DFT results

crystal, case, functional, remark, "Ir 4f7/2 core-level binding energy (CLBE, Fermi-level reference, aligned to one measured peak) [eV]", XPS chemical shift of Ir 4f7/2 from the substrate component [eV]
Ir(111) surface with a 1/4 ML (2×2) oxygen overlayer in fcc hollow sites, "surface Ir atom (bonded to 9 Ir, and to C of the adsorbate; 1.1 Å below the adsorbate-free surface's top heavy atom) beside reacted Co(CO)3(NO) (split into C2CoNO3 (on Ir) and CO (on Ir and O)), 0.98 nm⁻² coverage", PBEsol ΔSCF on r2SCAN+rVV10 geometries, "its lab check passed, but had no case like this; other products may be lower", 60.73, -0.08